DFT results

crystal  theory  remark  thermodynamic threshold energy at 0 K [eV]
dissociative ionization of gaseous Ir(OH)3 by electron impact to give Ir(OH)2 + OH⁺ + 2 e⁻  CCSD(T)//ωB97X-D3(BJ)  not checked against measurements; a ground state's spin is unsure  16.17